HSE12s gives Ti₃YN₄ (space group P6₃/mmc, hexagonal) a density of electronic states g(E) within roughly 0.4 eV on either side of the Fermi level of 0.298 states/eV per atom, a Hill shear modulus of 189.9 GPa, a polycrystalline Young's modulus (Hill) of 463.6 GPa, a single-crystal elastic constant C11 of 515.2 GPa, a single-crystal elastic constant C12 of 141.1 GPa and a single-crystal elastic constant C13 of 159.6 GPa.
TM predicts that Nb2RuIrO8 (space group Imm2) (+0.5% biaxial strain in the (001) plane) has a density of electronic states g(E) within roughly 0.4 eV on either side of the Fermi level of 0.225 states/eV per atom, a spin polarization near EF of -29.61 %, a highest spin moment of any atom of 0.650 Bohr magnetons, a ΔE vs. the undeformed cell of 0.543 meV atom⁻¹ and an average of the two in-plane principal stresses (tension taken as positive) of 1.947 GPa.
PBEsol predicts that WMoRuCo5 (space group Amm2) has a density of electronic states g(E) within roughly 0.4 eV on either side of the Fermi level of 0.904 states/eV per atom.
PBEsol gives Pt₃Co (space group C2/m, monoclinic) (AFM ↑↓↑↓) a density of electronic states g(E) within roughly 0.4 eV on either side of the Fermi level of 1.498 states/eV per atom, a highest spin moment of any atom of 1.733 Bohr magnetons and a ΔE with respect to the parallel-spin start of 223.3 meV per Co atom. In experiments on Pt3Co (L1_2 ordered, Pm-3m), the ordered moment is 1.64 μB (for Co, bulk, chemically ordered, polarized neutron scattering).
PBEsol gives Al₈SiCN₄S₂ (space group Amm2, orthorhombic) (uniaxial [100] strain of -4.5%) a density of electronic states g(E) within roughly 0.4 eV on either side of the Fermi level of 0.137 states/eV per atom, a ΔE vs. the undeformed cell of 11.62 meV atom⁻¹ and a uniaxial tensile stress (negative in compression) of -5.462 GPa.
LDA gives Mg3HfTi2Ag6 (space group Cmmm) (+2% uniaxial strain along [100]) a density of electronic states g(E) within roughly 0.4 eV on either side of the Fermi level of 0.842 states/eV per atom, a spin polarization near EF of 1.26 % and a highest spin moment of any atom of 0.329 Bohr magnetons.
BEEF-vdW gives PtCuNb₁₆ (space group Cmmm, orthorhombic) (biaxially strained by +2.4% in the (010) plane) a density of electronic states g(E) within roughly 0.4 eV on either side of the Fermi level of 1.027 states/eV per atom.
HSE06 predicts that TaGe₂ (space group Pnma, orthorhombic) (using the MoGe₂ cell parameters) has a density of electronic states g(E) within roughly 0.4 eV on either side of the Fermi level of 0.363 states/eV per atom.
r2SCAN gives BiAg₂AsSe₄ (space group Imma, orthorhombic) a density of electronic states g(E) within roughly 0.4 eV on either side of the Fermi level of 0.109 states/eV per atom.
MS1 predicts that L12 FePd3 (space group Pm-3m) (spins alternating (110) planes) has a density of electronic states g(E) within roughly 0.4 eV on either side of the Fermi level of 0.872 states/eV per atom, a highest spin moment of any atom of 3.538 Bohr magnetons and an energy relative to the ferromagnetically initialized state of 90.48 meV per Fe atom. Experiment gives FePd3 (Cu3Au type, Pm-3m) an ordered moment of 2.86 μB (for Fe).
r2SCAN predicts that Ag₂MgTeSe₄ (space group Imma, orthorhombic) has a density of electronic states g(E) within roughly 0.4 eV on either side of the Fermi level of 0.281 states/eV per atom.
BLYP predicts that Os₂PO₅ (space group I4₁/amd, tetragonal) (uniaxial [001] strain of -3%) has a density of electronic states g(E) within roughly 0.4 eV on either side of the Fermi level of 0.144 states/eV per atom.
rVV10 gives HfTiNb2Se2Te6 (space group P1) a density of electronic states g(E) within roughly 0.4 eV on either side of the Fermi level of 0.620 states/eV per atom.
r2SCAN gives Sn₃Pd₂Ag₆Sb (space group Pmm2, orthorhombic) a density of electronic states g(E) within roughly 0.4 eV on either side of the Fermi level of 0.426 states/eV per atom.
MS-B86bl gives FeCo15Ni4 (space group P4/mmm) (at 7.5 GPa) a density of electronic states g(E) within roughly 0.4 eV on either side of the Fermi level of 0.853 states/eV per atom, a spin polarization near EF of -65.64 % and a highest spin moment of any atom of 2.649 Bohr magnetons.
HSE06 predicts that Pd2AsTe3 (space group P-3m1) has a density of electronic states g(E) within roughly 0.4 eV on either side of the Fermi level of 0.330 states/eV per atom.
r2SCAN predicts that Al₂VTi₃N₂ (space group P6̄m2, hexagonal) has a density of electronic states g(E) within roughly 0.4 eV on either side of the Fermi level of 0.485 states/eV per atom and an energy difference ΔE with respect to the P3m1 ordered configuration of 0.049 meV atom⁻¹.
mTASK gives PtPd₄Mn (space group C2/m, monoclinic) a density of electronic states g(E) within roughly 0.4 eV on either side of the Fermi level of 0.896 states/eV per atom and a highest spin moment of any atom of 4.419 Bohr magnetons.
optB88-vdW predicts that Pd₃Sb₂S₈ (space group P3̄m1, trigonal) (using the Pd₃V₂S₈ cell parameters) has a density of electronic states g(E) within roughly 0.4 eV on either side of the Fermi level of 0.240 states/eV per atom.
HSE06 predicts that CdZn₂Au₈ (space group C2/m, monoclinic) has a density of electronic states g(E) within roughly 0.4 eV on either side of the Fermi level of 0.224 states/eV per atom.
BEEF-vdW predicts that Fe4Co3PdB4 (space group Amm2) has a density of electronic states g(E) within roughly 0.4 eV on either side of the Fermi level of 0.844 states/eV per atom, a spin polarization near EF of -37.03 % and a highest spin moment of any atom of 1.996 Bohr magnetons.
PBEsol gives Co₈TaW₂Ti (space group P3m1, trigonal) a density of electronic states g(E) within roughly 0.4 eV on either side of the Fermi level of 1.460 states/eV per atom, a spin polarization near EF of -3.20 % and a highest spin moment of any atom of 0.436 Bohr magnetons.
PBEsol gives Cu₃ZnO₄ (space group Pm3̄n, cubic) a density of electronic states g(E) within roughly 0.4 eV on either side of the Fermi level of 0.396 states/eV per atom.
PBEsol gives Os₆WNb (space group P3̄m1, trigonal) a density of electronic states g(E) within roughly 0.4 eV on either side of the Fermi level of 0.902 states/eV per atom.